DFT results

## In₂MnFeO₆ (P6̄m2), Cl at the O position (next to 1 Fe and 3 In), x_Cl = 16.7%
DFT-PBE results
remark: not the ground state
mean distance from the doped site to its 4 nearest neighbours: 2.837 Å

## Sn₃Ge₄Si₃ (Cm), P at the Si position (site 2 of 3), on 1 of 9 sublattice sites
DFT-r2SCAN results
mean distance from the doped site to its 4 nearest neighbours: 2.560 Å